According to r2SCAN, OsLiGe₂O₆ (Fm3̄m) (fixed LiOsPb₂O₆ cell) has a density of states within about 0.2 eV of the Fermi level of 0.310 states/eV per atom. At the PBE level, scandium indium aluminum nitride (Sc₂In₂AlN₅) (R3m) shows a hole mass (harmonic mean over directions) of 0.572 m_e.